First-principles data

| crystal | symmetry | method | atomic volume [Å3/atom] |
|---|---|---|---|
| Mg4ZnS4Te | I-4 | SevenNet-l3i5 (machine-learned potential) | 24.3 |